Calculated properties

Calculations on a (1 0 0)-oriented Ba2Si surface (space group Pnma) with r2SCAN+rVV10 yield a surface energy of 0.62 J/m². Calculations on Ni3GaTe2 (space group P6_3/mmc) with r²SCAN yield an atomic volume of 18.7 Å^3/atom. Calculations on ScAlTeO6 (space group P312) with LDA yield a formation energy from the elements of -2.64 eV atom⁻¹. With GGA-PBE, we obtain for face-centered cubic Cu a formation energy from the elements of 0.00 eV atom⁻¹. With HSE06, we obtain for SmSc(BO3)2 (space group R-3) (remark: 4f levels left out) a calculated lowest direct bandgap of 6.56 eV. Calculations on ThSi2-type BaGe2 (space group I41/amd) with GGA-PBE yield a formation energy from the elements of -0.52 eV atom⁻¹. With r²SCAN, we obtain for Mg2Pt (space group Pnma) an atomic volume of 18.0 Å^3/atom. With the study of a defect (r2SCAN+rVV10, against HSE06's band edges, with one trapped carrier's self-interaction removed), we obtain for the H_i defect in TaVO5 (space group Pnma) a mid-gap defect formation energy in the most favourable chemical-potential limit of -0.45 eV.